MACE-MPA-0 (machine-learned potential) predicts that Pb6MgZnSe8 (lead magnesium zinc selenide) (space group P2/m, no. 10) (remark: without LO-TO splitting) has a top optical phonon of 206 cm⁻¹.